Simulation summary

According to TASK, S on Si's site near the interface of SiO2 on Si0.75Ge0.25(001) strained to Si (at a depth of 3.9 Å in the Si<sub>0.75</sub>Ge<sub>0.25</sub> from interface 1) (remark: one site in one model; the same calculation in HSE06 missed its lab check) has a Fermi level position above the Si<sub>0.75</sub>Ge<sub>0.25</sub> VBM where the stable charge state changes between +1 and 0 of 0.33 eV.